DFT-PBEsol gives Mn$_6$S$_4$SeTe (Cm, No. 8) (remark: not the ground state) a net spin moment of 2.31 Bohr magnetons per atom. DFT-PBEsol predicts that Mn$_4$PtPdNi$_2$ (Cmmm, No. 65) (at 10 GPa) has a net spin moment of 0.95 Bohr magnetons per atom.